{"formula": "Si vacancy with 4 N in place of 4 C beside it near the interface of nitrided SiO2 on the polar faces of 4H-SiC", "case": "3.2 Å from interface 1 into the 4H-SiC, Si-face (0001) 4H-SiC in contact with nitrided SiO2", "xc": "TASK", "remark": "one site in one model; shallow levels aren't counted", "lowest-formation-energy charge state with the Fermi level at the valence band edge of 4H-SiC [e]": 2, "thermodynamically stable charge state with the Fermi level at the 4H-SiC CBM [e]": 0.00}